crystal & symmetry & functional & remark & result \\
\hline
monoclinic intermetallic Zr$_4$Li & No. 12 & vdW-DF-cx & - & density of states within about 0.2 eV of the Fermi level 1.082 states/eV per atom \\
tetragonal intermetallic InIrLi$_2$ & No. 139 & LAK & doubtful & density of states within about 0.2 eV of the Fermi level 0.335 states/eV per atom; mean Fermi velocity 7.845 10⁵ m/s \\